First-principles data

HSE12 gives K4AuCuAsP (space group No. 8) (at a pressure of 3 GPa) a calculated minimum vertical band gap of 2.021 eV.

DFT-HSE06 predicts that GaAl5SbAs5 (space group Pmm2) (+4.5% shear strain between [100] and [010]) has a calculated minimum vertical band gap of 1.581 eV, a direction-averaged hole mass mh (harmonic mean) of 0.265 m_0, an energy relative to the unstrained structure of 4.522 meV per atom and a shear component of the stress tensor of 1.359 GPa.

DFT-HSE06 gives KNaBeGeCl6 (space group No. 146) (+1% isotropic strain within the (0001) plane) a calculated minimum vertical band gap of 5.360 eV, an energy relative to the unstrained structure of 0.254 meV per atom and an average in-plane stress (tensile positive) of 0.171 GPa.

MVS predicts that Hf2Sn3S2Se8 (space group No. 156) (+3% isotropic strain within the (0001) plane) has a calculated minimum vertical band gap of 1.832 eV.

DFT-HSE06 predicts that cesium potassium silver oxide (Cs2KAg3O6) (space group No. 12) has a calculated minimum vertical band gap of 2.364 eV.

HSE06+D3(BJ) gives Te3Se4 (space group C2/m) (at 1.5 GPa) (remark: doubtful) a calculated minimum vertical band gap of 0.523 eV.

GFN1-xTB (tight binding) gives a freestanding sheet of GaB3N2P2 (uniaxially strained in-plane by +2%, normal to a shortest lattice vector) a calculated minimum vertical band gap of 1.186 eV.

DFT-HSE06 gives Zr4Ru8SnGe3 (space group Pm-3m) (on the lattice of Ti4Ru8SnGe3) a calculated minimum vertical band gap of 0.692 eV.